DFT results

r²SCAN+rVV10 predicts that InAlF₆ [R-3] has a D_calc of 4.44 g/cc, an E_compound − E_competing phases of 3 meV/atom and an atomization energy per atom of 4.84 eV atom⁻¹. When RbOH (P21/m) is measured, the density is 3.203 g/cm³ (284 K). r²SCAN gives RbOH [Pnma] a D_calc of 3.39 g/cc and an atomization energy per atom of 3.37 eV atom⁻¹. rev-vdW-DF2 gives La2TeI2 [R-3m] a D_calc of 5.73 g/cc, an E_compound − E_competing phases of -1 meV/atom and a density of states at the Fermi energy of 0.56 per eV per atom. When ZrGeTe (tetragonal, P4/nmm) is measured, the density is 7.51 g/cm³ (directly measured, not X-ray). r²SCAN predicts that ZrGeTe [I4/mmm] has a D_calc of 5.99 g/cc, an E_compound − E_competing phases of 15 meV/atom, an atomization energy per atom of 4.82 eV atom⁻¹ and a density of states at the Fermi energy of 0.23 per eV per atom. r²SCAN predicts that TaIrPd2 [R-3m] has a D_calc of 16.13 g/cc, an E_compound − E_competing phases of 61 meV/atom, an atomization energy per atom of 6.33 eV atom⁻¹ and a density of states at the Fermi energy of 0.31 per eV per atom. GGA-PBE gives AuBe5-type ZrNi₅ [F-43m] a D_calc of 8.48 g/cc, an E_compound − E_competing phases of -1 meV/atom, an atomization energy per atom of 5.33 eV atom⁻¹ and a density of states at the Fermi energy of 1.16 per eV per atom. r²SCAN gives CsCl-type YMg a D_calc of 3.39 g/cc, an atomization energy per atom of 3.03 eV atom⁻¹ and a density of states at the Fermi energy of 1.198 per eV per atom. GGA-PBE gives CsAu4Sn3 [P4/mmm] a D_calc of 9.55 g/cc, an E_compound − E_competing phases of 92 meV/atom, an atomization energy per atom of 2.97 eV atom⁻¹ and a density of states at the Fermi energy of 0.43 per eV per atom. r²SCAN predicts that YAcAl₂O₆ [R32] has a D_calc of 7.10 g/cc and an atomization energy per atom of 6.74 eV atom⁻¹. r²SCAN gives Y₂PtGa [Amm2] a D_calc of 8.05 g/cc, an E_compound − E_competing phases of 38 meV/atom, an atomization energy per atom of 5.21 eV atom⁻¹ and a density of states at the Fermi energy of 0.79 per eV per atom. r²SCAN gives Ca₄P₆N₁₂Se [I-43m] a D_calc of 2.99 g/cc and an atomization energy per atom of 5.01 eV atom⁻¹. r²SCAN+rVV10 gives Cs₇BiTe [Amm2] a D_calc of 3.65 g/cc, an E_compound − E_competing phases of 53 meV/atom, an atomization energy per atom of 1.77 eV atom⁻¹ and a density of states at the Fermi energy of 0.35 per eV per atom. r²SCAN predicts that LaLuO₂Br₂ [Pmma] has a D_calc of 6.40 g/cc, an E_compound − E_competing phases of 33 meV/atom and an atomization energy per atom of 5.96 eV atom⁻¹. r²SCAN gives ScZrNi [Fmmm] a D_calc of 5.86 g/cc, an atomization energy per atom of 5.06 eV atom⁻¹ and a density of states at the Fermi energy of 1.06 per eV per atom. r²SCAN gives Zr₃W₂Ga₃B [P6₃/mcm] a D_calc of 9.78 g/cc, an atomization energy per atom of 5.82 eV atom⁻¹ and a density of states at the Fermi energy of 0.415 per eV per atom. r²SCAN predicts that TaPtSn [F-43m] has a D_calc of 13.40 g/cc, an atomization energy per atom of 5.91 eV atom⁻¹ and a density of states at the Fermi energy of 1.067 per eV per atom.